Simulation summary

Formula  Space group  System  Functional  Remark  Computed largest energy gap near the Fermi level [eV]  Computed energy of the lowest unoccupied state relative to the highest occupied state [eV]
ordered In₀.₅Ga₀.₅S₀.₅Se₀.₅  R3m, no. 160  Ge_Ga defect (next to 1 In and 3 Se), substitution level 1/8  r2SCAN+D3(BJ)-ATM  doubtful: the moment doesn't fit the electron count, so bands are partly filled on this k-mesh  0.347  0.000